First-principles data

When SiSe2 (phase not stated) is measured, the band gap is 2.4 eV. At the r²SCAN level, SiSe2 (Ibam) shows a calculated band gap of 1.80 eV.
At the r²SCAN+D3(BJ)-ATM level, GaInPSb (R3m) shows a calculated band gap of 0.00 eV.
At the PET-OMat-S (machine-learned potential) level, LaSc2FeO6 (R3) (remark: without LO-TO splitting) shows a highest zone-center phonon frequency of 638 cm-1.
At the optB88-vdW level, Mo3ZrSe3Te5 (Pm) shows a density of states within about 0.4 eV of the Fermi level of 0.467 states/eV per atom.